When an O atom (neighbours Ga at 1.81 Å (which has 4 O), Zn at 1.95 Å (4 O), In at 2.19 Å (6 O); H at 2.20 Å; 2.2 Å from the defect) at interstitial H (charge 0; as H on metal; nearest metals Zn at 1.7 Å, Ga at 2.1 Å, Zn at 2.8 Å, Ga at 3.2 Å and In at 3.4 Å) in a-InGaZnO4 cooled at a rate of 3 × 10¹² K/s is calculated with HSE06 on r²SCAN geometries (remark: a learned potential made the glass; this form is never the stable one in HSE06), the isotropic ¹⁷O hyperfine constant a_iso is -30.7 MHz, the ¹⁷O hyperfine coupling Axx (smallest-magnitude principal value) is -13.3 MHz, the intermediate-magnitude ¹⁷O A-tensor principal component is -13.4 MHz and the principal ¹⁷O hyperfine coupling constant of largest magnitude is -65.3 MHz.